Simulation summary

DD-PBE0 on HSE06 geometries predicts that substitutional Mn on the Sn site (Mn_Sn) in cassiterite (O2Sn) (charge 0, spin 3/2, about D2h symmetry, nucleus: Sn with 6 O at 2.05 to 2.08 Å, 3.15 Å from the atom with the most spin, mean of 2 alike) (remark: the isotropic part lacks core polarization) has an isotropic component of the tin-119 hyperfine tensor of -97.7 MHz and an anisotropic ¹¹⁹Sn hyperfine coupling constant b (A∥ = a + 2b) of -3.19 MHz.